First-principles data

With HSE06 on r²SCAN geometries, we obtain for an O atom (bonded to 1 In, 2 Ga and 1 Zn; 3.04 Å from the defect) at an O vacancy (charge 0; the missing O was bonded to 1 In, 1 Ga and 1 Zn; nearest metals Ga at 1.6 Å, In at 2.4 Å, Zn at 2.5 Å, Zn at 2.8 Å and In at 3.0 Å) in melt-quenched amorphous InGaZnO<sub>4</sub> (quench rate 270 K/ps) (remark: such values missed their lab check; a learned potential made the glass; it may ionize in a larger cell) a ¹⁷O QCC (C_Q) of -2.39 MHz.